Simulation summary

formula & space group & system & functional & remark & result \\
\hline
Ti4Cu9Ag3 & Pm-3m & - & MACE-MPA-0 (machine-learned potential) & - & volume 14.2 Å3/atom \\
Cs$_{2}$HfBr$_{5}$I & I4mm & - & r2SCAN & - & K$_{0}$ 11 GPa \\
FeBi$_{2}$(101) & I4/mcm & 8.7 Å film & HSE06 & - & average DOS within approximately ±0.2 eV of the Fermi level 0.399 states/eV per atom; spin polarization around the Fermi energy 10.77 % \\
MgCu$_{2}$O$_{3}$ & Pmmn & oxygen-site carbon (5-fold site), 8.33% C & optB86b-vdW & - & average DOS within approximately ±0.4 eV of the Fermi level 0.309 states/eV per atom \\
ordered In$_{0.5}$Ga$_{0.5}$Sb & Pmc2$_{1}$ & indium-site aluminum, 1 in 8 & PET-OMat-S (machine-learned potential) & - & energy of substitution -0.05 eV \\
Al6AsSb5 & Cm & - & r²SCAN+D4 & - & calculated width of the largest electronic gap close to E$_{F}$ 1.276 eV; calculated electronic gap between occupied and empty levels 1.276 eV \\
ZrTa3Pt2Ge4 & Cm & - & HSE06 & - & volume 16.7 Å3/atom \\
Pd4Se5S3 & R3 & - & PBEsol & - & ΔE$_{f}$ -0.28 eV per atom \\
CrGa$_{2}$S$_{4}$ & P$\bar{3}$m1 & atomically thin sheet, 1 layer & rVV10 & - & nearest-neighbor distance averaged over all atoms 2.332 Å; distance between the outermost atomic planes 9.067 Å; lattice parameter a 3.670 Å \\
trigonal Cs2ThI6(10-10) & P-3m1, trigonal & t_film = 14.5 Å & PBEsol & - & ionization energy 5.58 eV \\
Ba$_{2}$TiRuO$_{6}$ & P4/mmm & oxygen-site nitrogen (next to 2 Ru), 1 in 18 & r2SCAN & - & energy of substitution 2.36 eV \\
Zr$_{5}$NO$_{2}$ & C2/c & - & r²SCAN+rVV10 & - & average DOS within approximately ±0.4 eV of the Fermi level 0.448 states/eV per atom \\
Ta$_{3}$W$_{4}$Mo$_{2}$(10$\bar{1}$0) & P$\bar{3}$m1 & 7.8 Å film & SCAN+rVV10 & doubtful: it includes the strain energy of another functional's geometry & γ$_{surf}$ 3.67 J/m^2 \\
Pd$_{3}$NiCu$_{2}$(110) & P4/mmm & 8.3 Å film & r2SCAN & doubtful: it includes the strain energy of another functional's geometry & γ$_{surf}$ 1.62 J/m^2 \\
ordered LaZn$_{0.5}$Cd$_{0.5}$Si & C2 & - & r2SCAN & - & average DOS within approximately ±0.4 eV of the Fermi level 0.578 states/eV per atom \\
ZrCuSn & P6$_{3}$mc & - & PBEsol & - & K$_{0}$ 119 GPa \\
TlIO$_{4}$ & I4$_{1}$/a & - & HISS & - & calculated bandgap energy 4.31 eV \\
Ba$_{2}$PbF$_{6}$(001) & Immm & 6.4 Å film & HISS & - & calculated bandgap energy 6.24 eV \\
Co$_{6}$AgCu & C2/m & neutral silver-on-cobalt antisite (next to 3 Ag, 8 Co and 1 Cu), 32-atom cell, from the pure elements & BEEF-vdW & doubtful: it includes the strain energy of another functional's geometry & defect formation enthalpy ΔH$_{f}$ 1.11 eV \\
Pt$_{8}$CuAg$_{3}$Ga$_{4}$ & Immm & - & r2SCAN & - & average DOS within approximately ±0.4 eV of the Fermi level 0.253 states/eV per atom; mixing energy relative to Pt$_{2}$CuGa and Pt$_{2}$AgGa in the I4/mmm structure -0.988 meV/atom \\
Ta$_{5}$VMo$_{4}$ & P4/mmm & - & SevenNet-0 (machine-learned potential) & without LO-TO splitting & highest-frequency Γ mode without LO–TO splitting 186 cm-1 \\
La$_{2}$PtSe(11$\bar{2}$0) & R$\bar{3}$m & 12.4 Å film & PBEsol & - & γ$_{surf}$ 1.00 J/m^2 \\
TiNb$_{2}$Cu$_{12}$ & I4/m & - & PET-OMat-S (machine-learned potential) & - & K$_{0}$ 143 GPa \\
pyrite-type GeN$_{2}$ & - & - & LDA & doubtful: it includes the strain energy of another functional's geometry & ΔE$_{f}$ -0.21 eV per atom \\
Fe$_{4}$CoPd$_{2}$Ni(110) & P4mm & 9.4 Å film & r2SCAN & - & work function Φ 4.59 eV \\
Zn$_{2}$SeO$_{3}$ & Pn$\bar{3}$m & - & MACE-MPA-0 (machine-learned potential) & - & volume 13.2 Å3/atom \\
Pd$_{4}$Si & P4/nbm & - & HISS & - & average DOS within approximately ±0.2 eV of the Fermi level 0.296 states/eV per atom \\
zinc-blende SnC & F-43m & - & HISS & doubtful: it includes the strain energy of another functional's geometry & alloy formation energy referenced to the Fd$\bar{3}$m phases of tin and carbon 812.9 meV/atom \\
ordered PbSn$_{2}$S$_{1.5}$Se$_{1.5}$(110) & P2/m & 3.6 Å film & PBEsol & - & E$_{vac}$ − E$_{CBM}$ 4.15 eV \\
Mg$_{3}$NiO$_{4}$ & Cmmm & - & PBEsol+U & - & magnetization M 0.25 Bohr magnetons per atom \\
HfTi3Bi2P2 & P3m1 & (11-20) surface, 7.3 Å film & HSE06 & - & work function Φ 4.22 eV \\
WCo2Al & P4/mmm & - & r2SCAN & - & ΔE$_{f}$ -0.19 eV per atom \\